Compound & Case & Theory & Remark & Result \\
\hline
the gas-phase reaction In(hfac) + H2O → In(OH) + Hhfac & hfac: hexafluoroacetylacetonato & r2SCAN-D4//PBE0-D3(BJ) & not checked against measurements & reaction enthalpy at 298 K 95.7 kJ mol⁻¹ \\
pristine (100) surface of TiN & reaction [C5H7O2]* + WCl5 → Cl* + [C5H7O2]WCl4* at a full inhibitor layer of acetylacetone (enol) (bound by Hacac → C5H7O2* + ½ H2; 3.4 per nm²), 1.78 nm² surface unit cell & rev-vdW-DF2//r2SCAN+rVV10 & not checked against measurements; other bonds change too & reaction energy with the products still adsorbed, referenced to the separated reactants -0.99 eV \\
(10$\bar{1}$4)[1$\bar{2}$10] symmetric tilt grain boundary of hcp Ti & - & r²SCAN & this method missed its lab check & grain boundary formation energy 0.785 J/m²; excess volume per unit area 0.08 Å \\
polar orthorhombic (Pca21) HfO2 with Ca on 3.12% of the cation sites and compensating vacancies on 1.56% of the O sites & (111) film at -1% biaxial strain, one quasi-random Hf31CaO63 cell, uniform polarization reversal through the tetragonal structure & LDA & not checked against measurements & transition-state energy for polarization switching, relative to the initial polar state 63.0 meV per formula unit; energy of the polarization-reversed state with respect to the starting state, for a fixed dopant arrangement 19.3 meV per formula unit; P$_{s}$ = ΔP/2 along the c axis 53.8 μC/cm² \\